r2SCAN on HSE06 geometries gives the (Te(As) + As(Ga)) complex in GaAs (charge 0, spin 1/2, about C3v symmetry, nucleus: As with 3 Ga at 2.44 to 2.45 Å and 1 As at 2.51 Å, 2.51 Å from the atom with the most spin, mean of 3 alike) a quadrupole coupling eQVzz/h of ⁷⁵As of 54.3 MHz and a net spin on the atom (in its Voronoi cell) of 0.105 electrons.